First-principles data

Ag$_{2}$S$_{3}$Si (Cc, no. 9) by HISS => volume 21.3 Å³ per atom
C$_{2}$Mo$_{3}$N$_{2}$Ti (I4/mmm, no. 139) by DFT (r2SCAN) => volume 10.1 Å³ per atom
Al$_{2}$AsGa$_{2}$Sb$_{3}$ (P3m1, no. 156) by hybrid DFT (HSE06) => volume 27.7 Å³ per atom
ordered ZnS$_{0.75}$Se$_{0.25}$ (P$\bar{4}$m2, no. 115) by DFT (r2SCAN) => volume 20.3 Å³ per atom